First-principles data

r2SCAN+rVV10 predicts that Ru (0001)/single-layer ZrNCl has a Wad (unrelaxed) of 0.560 J/m2, an out-of-plane spacing between the 2D layer and the electrode of 2.65 Å, a contact work function of 5.11 eV and a shift of the vacuum level caused by the 2D overlayer of -0.457 eV. r2SCAN+rVV10 gives a ThSe2 (101)/MoSe2 (0001) junction, lattice match 2 a work of separation per unit area of 0.158 J/m2, a minimum atom–atom distance between film and substrate of 3.41 Å and an interfacial dipole energy of 0.181 eV. r2SCAN+rVV10 gives an IrP3 (110)/CuInSe2 (110) junction a work of separation per unit area of 1.48 J/m2, a minimum atom–atom distance between film and substrate of 2.27 Å and an interfacial dipole energy of -0.203 eV. r2SCAN+rVV10 predicts that a Mn5Ge3 (10-10)/Au (110) junction has a work of separation per unit area of 2.65 J/m2, a minimum atom–atom distance between film and substrate of 2.55 Å and a contact potential difference Φ(Mn5Ge3) − Φ(Au) of -0.209 eV. r2SCAN+rVV10 with HSE06 band edges gives Fm-3m RbCl(110) on Fm-3m BaO(100) a VBO (RbCl relative to BaO) of -2.53 eV and a CBO (RbCl relative to BaO) of 0.533 eV. r2SCAN+rVV10 predicts that Pnma Sb2S3(100) on Im-3 IrP3(110) has a work of separation per unit area of 1.07 J/m2, a minimum atom–atom distance between film and substrate of 2.10 Å and an interfacial dipole energy of 0.333 eV. r2SCAN+rVV10 with HSE06 band edges predicts that Pm-3m RbGeI3(100) on P4/nmm Bi2OS2(001) has a VBO (RbGeI3 relative to Bi2OS2) of 1.32 eV and a CBO (RbGeI3 relative to Bi2OS2) of 0.739 eV. r2SCAN+rVV10 with HSE06 band edges gives LaLuO3 (001) deposited on SiC (110) (F-43m) a VBO (LaLuO3 relative to SiC) of -1.88 eV and a CBO (LaLuO3 relative to SiC) of 2.45 eV. r2SCAN+rVV10 predicts that a Na2O (110)/Bi2O2Se (103) junction, lattice match 2 has a work of separation per unit area of 0.970 J/m2, a minimum atom–atom distance between film and substrate of 2.17 Å and an interfacial dipole energy of -1.72 eV. HSE06 with r2SCAN's spin-orbit shift predicts that a WTeSe/MoTe2 van der Waals heterostructure has a calculated bandgap of MoTe2 of 1.37 eV and a calculated bandgap of WTeSe of 1.49 eV. r2SCAN+rVV10 with HSE06 band edges gives ZrGeTe4 (010) deposited on SrF2 (110) a VBO (ZrGeTe4 relative to SrF2) of 4.05 eV and a CBO (ZrGeTe4 relative to SrF2) of -4.38 eV. r2SCAN+rVV10 gives a PaN (100)/Co2B (211) junction a work of separation per unit area of 3.39 J/m2, a minimum atom–atom distance between film and substrate of 2.61 Å and a contact potential difference Φ(PaN) − Φ(Co2B) of -2.44 eV. r2SCAN+rVV10 gives an AgAlTe2 (110)/cubic CdSe (110) junction a work of separation per unit area of 0.867 J/m2, a minimum atom–atom distance between film and substrate of 2.42 Å and an interfacial dipole energy of -0.00177 eV. r2SCAN+rVV10 gives a La2Pd2O5 (100)/hexagonal MoS2 (0001) junction a work of separation per unit area of 0.453 J/m2, a minimum atom–atom distance between film and substrate of 2.80 Å and an interfacial dipole energy of -0.464 eV. r2SCAN+rVV10 with HSE06 band edges predicts that trigonal Si3N4 (10-10) deposited on ZnSe (110) has a VBO (Si3N4 relative to ZnSe) of -1.17 eV and a CBO (Si3N4 relative to ZnSe) of 2.63 eV. r2SCAN+rVV10 with HSE06 band edges predicts that BaMg2P2 (0001) deposited on AlGaN2 (100) [wurtzite (11-20)] has a VBO (BaMg2P2 relative to AlGaN2) of 0.710 eV and a CBO (BaMg2P2 relative to AlGaN2) of -1.92 eV. r2SCAN+rVV10 with HSE06 band edges predicts that an InOCl/ZrSeS van der Waals heterostructure (remark: this method failed a lab check: barrier for holes) has a VBO (ZrSeS relative to InOCl) of 2.43 eV. r2SCAN+rVV10 gives a BaAg2 (112)/SiC (110) (F-43m) junction (remark: this method failed a lab check: work of separation) a work of separation per unit area of 1.72 J/m2. r2SCAN+rVV10 with HSE06 band edges predicts that KAlF4 (001) deposited on ZnO (10-10) has a VBO (KAlF4 relative to ZnO) of -2.31 eV and a CBO (KAlF4 relative to ZnO) of 4.87 eV. r2SCAN+rVV10 with HSE06 band edges predicts that a Mg(OH)2/MoSeTe van der Waals heterostructure (remark: this method failed a lab check: barrier for holes) has a VBO (MoSeTe relative to Mg(OH)2) of 0.736 eV. HSE06 with r2SCAN's spin-orbit shift gives a Mo0.25W0.75Se2/WSi2N4 van der Waals heterostructure a calculated bandgap of WSi2N4 of 2.73 eV and a calculated bandgap of Mo0.25W0.75Se2 of 1.74 eV. r2SCAN+rVV10 with HSE06 band edges predicts that a CaI2/PbI2 van der Waals heterostructure (remark: this method failed a lab check: barrier for holes) has a VBO (PbI2 relative to CaI2) of 0.291 eV. HSE06 with r2SCAN's spin-orbit shift gives a BiBrTe/antimonene van der Waals heterostructure a calculated bandgap of antimonene of 1.47 eV and a calculated bandgap of BiBrTe of 1.41 eV. r2SCAN+rVV10 gives Cu (111) on a quartz-type SiO2 (0001) substrate a vertical distance across the interface of 3.03 Å. r2SCAN+rVV10 with HSE06 band edges predicts that Nb3Si2 (110)/Pb2ZrTiO6 (100) [perovskite (110)] (remark: this method failed a lab check: a barrier's change between two metals on one substrate) has an EF − Ev at the interface of 2.89 eV. r2SCAN with HSE06 band edges predicts that WSi2 on AlP(110) (remark: this method failed a lab check: a barrier's change between two contacts on one III–V crystal; this method failed a lab check: a barrier's change between two nitrides or other such compounds on Si or Ge) has an Ec − EF at the interface of 0.744 eV and an EF − Ev at the interface of 1.51 eV. r2SCAN+rVV10 with HSE06 band edges gives BeS (110) deposited on rhombohedral Al2O3 (11-23), lattice match 2 a VBO (BeS relative to Al2O3) of 1.49 eV and a CBO (BeS relative to Al2O3) of -2.63 eV. r2SCAN+rVV10 with HSE06 band edges gives WSi2N4 on ZnPS3 a CBO (WSi2N4 relative to ZnPS3) of 0.381 eV. r2SCAN+rVV10 with HSE06 band edges predicts that NaInSe2 (10-11) deposited on Sm2O2Te (101) (remark: 4f levels left out) has a VBO (NaInSe2 relative to Sm2O2Te) of -1.47 eV and a CBO (NaInSe2 relative to Sm2O2Te) of -1.71 eV. r2SCAN+rVV10 with HSE06 band edges gives Bi (0001) on an anatase-type TiO2 (001) substrate an Ec − EF at the interface of 0.0964 eV. r2SCAN+rVV10 with HSE06 band edges gives Al (111)/single-layer MoS2 (remark: this method failed a lab check: a barrier's change between two contacts, against spectra) an Ec − EF at the interface of 0.359 eV and an EF − Ev at the interface of 1.72 eV. r2SCAN+rVV10 predicts that a Cr3Si (110)/Rb2PtS2 (011) junction (remark: this method failed a lab check: work of separation) has a work of separation per unit area of 1.48 J/m2.